{"compound": "Na4SeSO8", "space_group": "F222, orthorhombic", "method": "r2SCAN meta-GGA", "average electron effective mass [mₑ]": 0.64}
{"compound": "hexagonal cadmium selenide", "system": "(10-10) face, 7.5-Å-thick slab", "method": "WC", "γ_surf [J/m^2]": 0.33}
{"compound": "iron cobalt boride FeCoB2", "space_group": "Amm2, orthorhombic", "system": "(010) face, 7.2-Å-thick slab", "method": "DFT (PBE)", "average distance from each atom to its closest neighbor [angstrom]": 1.939, "film thickness t from the outermost nuclear positions [angstrom]": 5.694, "shortest nearest-neighbor distance [angstrom]": 1.767}
{"compound": "AlBNSb", "space_group": "R3m, rhombohedral", "system": "Zn-on-Al substitution (Zn_Al), doped with 14.3% zinc", "method": "r2SCAN meta-GGA", "lattice parameter a [angstrom]": 3.413, "lattice parameter c [angstrom]": 17.38, "mean dopant-site bond length (CN = 3) [angstrom]": 2.219, "atomic volume change ΔΩ/Ω_0 [%]": 0.460}
{"compound": "WSSe", "space_group": "Cm, monoclinic", "system": "neutral S-on-Se antisite defect (S_Se) (site 1 of 4), supercell size: 24 atoms, reference: pure elements", "method": "vdW-DF2", "remark": "doubtful: it includes the strain energy of another functional's geometry", "ΔE_f [eV]": -1.19}
{"compound": "Na4HgP2", "space_group": "R-3m", "system": "Sn substituting for P, 1 in 8", "method": "PET-OMat-S (machine-learned potential)", "substitutional energy [eV]": 1.30}
{"compound": "rhombohedral caesium germanium chloride", "system": "(11-20) face, 7.7-Å-thick slab", "method": "DFT (PBEsol)", "electron affinity [eV]": 2.72}
{"compound": "BeZn2SSe2", "space_group": "P3m1", "system": "(11-20) surface, 3.8 Å film", "method": "PBEsol+D3(BJ)", "electron affinity [eV]": 3.09}